Computed values

Al (space group Fm-3m, No. 225), Cu_Al at the ISF on the (111) plane, relative to its site in the bulk
functional: PBEsol on rescaled r2SCAN geometries (VASP)
remark: not checked against measurements
site energy at 1.2 Å from the fault center (hexagonal stacking): 0.045 eV
segregation energy in a cubic-stacked layer 3.5 Å from the fault centre: 0.042 eV
segregation energy in a cubic-stacked layer 5.8 Å from the fault centre: -0.022 eV

bare Mo(110), reaction C7H5O* + H2 → benzaldehyde + H* at a full inhibitor layer of benzaldehyde (bound by benzaldehyde → C7H5O* + ½ H2; 2.0 per nm²), 1.54 nm² cell, gas at 10 Pa
functional: transition-state theory on rev-vdW-DF2//r2SCAN+rVV10
remark: r2SCAN+rVV10 missed its lab check on layers' densities and losses
Arrhenius activation energy of the gaseous product's desorption step, 250 °C: 3.64 eV
lg(k_des/s⁻¹) for gaseous product desorption, T = 250 °C: -15.3

Cu(111) (clean surface), reaction [C2H5S]* + Ru(EtCp)2 → EtCp* + [C2H5S]Ru(EtCp) (Ru(EtCp)2 = bis(ethylcyclopentadienyl)ruthenium) at a full inhibitor layer of ethanethiol (bound by EtSH → C2H5S* + ½ H2; 6.1 per nm²), less one molecule per cell,, 1.48 nm² cell, gas at 10 Pa
functional: transition-state theory on optB88-vdW//r2SCAN+rVV10
remark: not checked against measurements; a lower path may exist; from a constrained structure, not a true saddle; with estimated vibrations
log k (base 10, k in s⁻¹) for the surface reaction from the adsorbed state at 250 °C: -25.4

SiH3(NMe2) adsorbed on bare monoclinic ZrO2(-111), coverage 0.75 per nm², intact
functional: r2SCAN+rVV10
remark: not checked against measurements
ΔE_ads (negative means binding): -1.72 eV

ZnInGaO4 (space group R3m, No. 160), point defect Pt_Zn
functional: r2SCAN meta-GGA
remark: the spin is unsure
unpaired electron count at charge +3: 1
unpaired electron count at charge +2: 2
unpaired electron count at charge +1: 1
unpaired electron count at charge 0: 0.0
Pt local moment for q = +3 (PAW sphere): 0.43 μ_B
Pt local moment for q = +2 (PAW sphere): 0.99 μ_B

monolayer WS2, etch step Cl2(g) → Cl (held as an anion, near the surface but with no covalent bond to it) + Cl (on 1 S) (Cl2 breaking its Cl-Cl bond), 1.39 nm² cell
functional: r2SCAN+rVV10
remark: not checked against measurements
activation energy from the adsorbed state: 1.46 eV
transition-state energy vs. reactants at infinite separation: 1.21 eV
Ea,rev: 0.07 eV
maximum energy climb along the reaction path, from any state to a later one: 1.46 eV

bare monoclinic WO3(001), ordered monolayer of the amine C18H39N (R-NH2 → RNH2*, R = octadecyl)
functional: r2SCAN+rVV10 on rev-vdW-DF2 geometries
remark: this kind of calculation missed its lab check
molecular surface concentration (1.84 or 3.69, whichever has the lower energy per molecule): 3.69 molecules/nm²

hydroxylated (0001) slab of wurtzite ZnO (bridging OH: 5.6 nm⁻²), C atom (in C2H5O3Zn; bonded to 2 H, O and C) of the adsorbed product of the step O-ZnEt* + O3 → O-Zn(CH2CH2-OOOH)* (earlier: ZnEt2 binds at O-H and loses Et as C2H6), coverage 0.92 per nm²
functional: r2SCAN+rVV10
remark: the slab has an unscreened polarization field; the product may have lower forms
r(C-H): 1.09 Å
r(C-O): 1.46 Å
bond length d(C-C): 1.51 Å
vertical position with respect to the top non-H surface atom prior to adsorption: 2.7 Å

the reaction H2O* + Cl* → HCl* + OH* on Al-terminated γ-TiAl(110)
functional: harmonic transition-state theory on optB88-vdW//rev-vdW-DF2
remark: the same calculation in rev-vdW-DF2 missed its lab check on barriers; a lower minimum lies just before the saddle
log10(kf/s⁻¹) at 200 °C, per site at unit coverages: 7.5
log10(kf/s⁻¹) at 300 °C, per site at unit coverages: 8.1
log10(kf/s⁻¹) at 400 °C, per site at unit coverages: 8.6

phosphosilicate glass with one P to eight Si (modelled as Si32P4O74), reaction Si-O + HF → Si-F + H-O of one molecule with one Si-O bond, at one 1.6 Å bond picked for a low transition state, with the attacked Si bonded to 4 O, and the leaving O to 2 Si at an angle of 147° to the bond
functional: r2SCAN+rVV10
remark: this method missed its lab check on reaction energies; the glass is a bond-switching model; the molecule splits at another bond first
Gibbs free energy of reaction at 25 °C with each gas at 1 bar: 0.52 eV
Gibbs free energy of reaction at 400 °C with each gas at 1 bar: 1.11 eV
Gibbs free energy of reaction at 900 °C with each gas at 1 bar: 1.87 eV

amorphous SiO2 with 4.1 OH per nm², N atom (in C6H20AlN3; bonded to H, 2 C and Al) of reacted Al(NMe2)3 (turned into C6H20AlN3 (with H2 from the slab, on O)), coverage 0.69 per nm²
functional: r2SCAN ΔSCF on r2SCAN+rVV10 geometries
remark: not checked against measurements; one small patch, and a learned potential made the glass; the surface is metastable, as it has a lower form; other products may be lower
N 1s core-level shift vs. N bonded to 2 C and Al in gaseous tris(dimethylamido)aluminum: 3.28 eV
initial-state part of the N 1s shift (relative to N bonded to 2 C and Al in gaseous Al(NMe2)3): 3.60 eV
final-state (screening) part of the N 1s shift (relative to N bonded to 2 C and Al in gaseous Al(NMe2)3): -0.32 eV

gas-phase reaction InH2(vinyl) → InH + C2H4
functional: CCSD(T)//PBE0-D3(BJ)
remark: not checked against measurements
enthalpy of activation, ΔH‡, at T = 298 K for one step: 217.4 kJ mol⁻¹

(0001)-oriented β-Si3N4 with 6.0 NH2 and 6.0 NH surface species per nm², band of the antisymmetric N-H stretch of NH2 bonded to Mo (mixed with the antisymmetric N-H stretch of NH2 bonded to Si; one mode per cell) at the reacting site after the step N-MoF5* + NH3 → N-MoF4(NH2)* + HF (earlier: MoF6 binds at N-H and loses F as HF; one surface proton had also moved), 1.5 nm² cell
functional: DFT (PBEsol)
remark: the product may have lower forms
average length of the stretching bonds: 1.021 Å

the aqueous cleavage of the Si-Si bond of Si(OH)3-SiH2BH3⁻ (a cluster model of boron-doped silicon) by F⁻, 3 further explicit waters, etchant at 1 mol/L, associative path
functional: ωB97M-V/SMD//B3LYP-D4
remark: this method missed its lab check; continuum solvation is poor at so high a charge
reactant complex (RC) electronic energy relative to infinitely separated reactants: -57.3 kJ mol⁻¹
electronic energy of the first transition state (Si-F bond formation) relative to the separated reactants: -19.3 kJ mol⁻¹
ΔE_elec of the intermediate (adduct) vs. separated reactants: -28.9 kJ mol⁻¹
electronic energy of the second transition state relative to the separated reactants (Si-Si breaks and H transfer): 39.5 kJ/mol
Eel(product complex) − Eel(separated reactants): -149.3 kJ mol⁻¹

Ru/o-Hf0.5Zr0.5O2/Ru stack in short circuit ((111)-oriented Pca2_1 film, (0001)-oriented metal), 6 cation planes thick, ordered alloy, hcp Ru strained to fit the film, abrupt single-domain model, polarization counted from cubic fluorite, with 1 O added for each outermost cation at its top interface, polarized away from the top interface
functional: r2SCAN+rVV10
remark: the same calculation in HSE06 missed its lab check
EC − EF at the interface that the polarisation points away from: 2.65 eV
electron barrier Φe at the interface with positive bound polarization charge: 2.05 eV
p-type SBH (polarization away from the interface): 1.87 eV
hole Schottky barrier height with polarization pointing toward the interface: 2.47 eV

2×1-reconstructed Si(100) with both atoms of each dimer terminated by one H apiece, reaction Si-H* + Si3H8 → Si-SiH(SiH3)2* + H2, 1.18 nm² cell, gas at 10 Pa
functional: transition-state theory on HSE06-D3(BJ)//r2SCAN+rVV10
remark: r2SCAN+rVV10 missed its lab check on sticking probabilities; with estimated vibrations
log k (base 10, k in s⁻¹) for the surface reaction from the adsorbed state at 250 °C: -8.6

bare W(110) versus amorphous Si3N4 with 4.3 NH2 and 4.3 NH per nm², initial uptake of Mo(CO)6 after the inhibitor (dimethylamino)trimethylsilane (100 Pa; a layer with a one-molecule gap in each cell wherever it stays), precursor at 10 Pa
functional: transition-state theory on r2SCAN+rVV10 (no better than guessing on published processes)
remark: this method missed its lab check on sticking probabilities; first steps on ideal surfaces, not a film's selectivity; one patch of a glass that a learned potential made; the slab has a lower form; this approach missed its lab check on selectivity; uptake on W(110) may be too high
base-10 logarithm of the uptake rate on W(110) relative to Si3N4 at 150 °C: 11.8
base-10 logarithm of the uptake rate on W(110) relative to Si3N4 at 250 °C: 10.3
base-10 logarithm of the uptake rate on W(110) relative to Si3N4 at 350 °C: 9.3

aqueous-phase reaction of HF with GeH(GeH3)2–OH (germanium cluster model) that breaks the Ge–O bond, 3 further explicit waters, etchant at 1 mol/L, associative path
functional: LC-ωPBE-D3(BJ)/SMD//B3LYP-D4
remark: this method missed its lab check
G(reactant complex) − G(separated reactants) at 25 °C: 13.1 kJ mol⁻¹
ΔG_TS1 vs. isolated reactants (Ge–F bond making plus 4 H transfers, T = 25 °C): 64.0 kJ mol⁻¹
ΔGIM relative to the sum of the isolated reactants (adduct intermediate, T = 25 °C): 11.3 kJ mol⁻¹
Gibbs free energy change from the separated reactants to the product complex at 25 °C: 14.9 kJ mol⁻¹

OH/H-terminated Ge(100)-(2×1) (one of each per dimer, all OH on the same side of the dimer row), band of the twist of CH2 bonded to C and N (mixed with the wag of CH2 bonded to C and N; the higher in wavenumber of 2 such; one mode per cell) at the reacting site after the step O-H* + Hf(NEtMe)4 → O-Hf(NEtMe)3* + HNEtMe, 1.3 nm² cell
functional: rev-vdW-DF2
remark: the product may have lower forms
ν̃_harm: 1291 cm^-1

gaseous InMe2(NiPr2), name: (diisopropylamido)dimethylindium
functional: binary-encounter-Bethe (BEB) theory on Hartree-Fock orbitals with an ωB97M-V threshold
remark: not checked against measurements
maximum total electron ionization cross section σ_max: 28.5 Å²
electron energy at the ionization cross section maximum: 76 eV

a-InGaZnO (In:Ga:Zn = 4:2:3), In atom (bonded to 5 O; to 6 O without the defect; 2.47 Å from the defect) at an O vacancy (charge 0; the missing O was bonded to 3 In; nearest metals In at 1.5 Å, In at 2.1 Å, In at 2.5 Å, Zn at 2.8 Å and Zn at 3.3 Å)
functional: r2SCAN meta-GGA
remark: not checked against measurements; a learned potential made the glass; with the core hole its sign may differ
In 1s binding energy shift without final-state effects, relative to the In average in the defect-free film: 0.26 eV
initial-state ΔBE(In 1s) vs. the same atom without the defect: 0.17 eV

(10-14)-oriented NiCl2 surface, reaction Ni* + Cl* + CH3COOH(g) → Ni(CH3COO)* + HCl(g) at a top Ni atom (originally bonded to 5 Cl), 1.44 nm² cell
functional: r2SCAN+rVV10
remark: not checked against measurements
reaction energy for uptake of the ligand: 0.25 eV

Ru(C2H5)Cl(CO)3* → RuCl(CO)3* + C2H5* on Al-terminated RuAl(100)
functional: harmonic transition-state theory on r2SCAN+rVV10//rev-vdW-DF2
remark: the same calculation in rev-vdW-DF2 missed its lab check on barriers
base-10 logarithm of the forward reaction rate constant in s⁻¹ at 200 °C: 8.0
base-10 logarithm of the forward reaction rate constant in s⁻¹ at 300 °C: 9.0
base-10 logarithm of the forward reaction rate constant in s⁻¹ at 400 °C: 9.7
log10 of the reverse rate coefficient in s⁻¹ per surface site at 300 °C, for unit coverages of the reacting species: 1.3

Ta (space group Im-3m, No. 229), P randomly substituted for Ta, 12.0 per 100 lattice sites
functional: DFT (PBEsol)
remark: the lattice partly rebuilt itself on relaxing
rms displacement u_rms of atoms from their lattice sites: 0.42 Å
largest principal strain against the perfect crystal at equal volume (in any cell, uncertain by up to 2 points): 2.5 %